DFT results

alpha-Si3N4, temperature: 300, bands: hse06, carriers: electrons, doping: 19 | AMSET (r2SCAN's bands fitted to HSE06's, with spin-orbit coupling) | polar optical phonon (POP) fraction of intrinsic electron scattering at 300 K: 82 % | polar optical phonon scattering rate of electrons in the pure crystal at 300 K: 8.7 per ps | σ (AMSET, n_e = 10¹⁹ cm⁻³, T = 300 K): 86 S/cm | n-type Seebeck coefficient S (10¹⁹ cm⁻³, 300 K, AMSET): -312 uV/K
SnSe2 in Pmc2_1, temperature: 300, bands: hse06, carriers: electrons, doping: 19 | AMSET (r2SCAN's bands fitted to HSE06's, with spin-orbit coupling) | polar optical phonon (POP) fraction of intrinsic electron scattering at 300 K: 98 % | polar optical phonon scattering rate of electrons in the pure crystal at 300 K: 59.9 per ps | σ (AMSET, n_e = 10¹⁹ cm⁻³, T = 300 K): 446 S/cm | n-type Seebeck coefficient S (10¹⁹ cm⁻³, 300 K, AMSET): -111 uV/K